Simulation summary

1. NaInP2Se6 (Fdd2), wavelength: 213, thickness: 1000, diameter: 30, bias: 2, gap: HSE06, bands: semilocal: a photodiode's simulation (drift-diffusion, with HSE06's gap and AMSET on r²SCAN's bands) photodiode 3 dB bandwidth 1.79 GHz, quantum efficiency under 213 nm illumination 100 %, bandwidth × quantum efficiency 1.79 GHz, saturation photocurrent density 121.6 A/cm²
2. orthorhombic Zn₂AlO₂N (No. 29), wavelength: 405, thickness: 400, diameter: 20, bias: 0.8, gap: HSE06, bands: semilocal: a photodiode's simulation (drift-diffusion, with HSE06's gap and AMSET on r²SCAN's bands) (remark: for evenly absorbed light, since the calculation absorbs none) photodiode 3 dB bandwidth 15.91 GHz, saturation photocurrent density 4302.7 A/cm²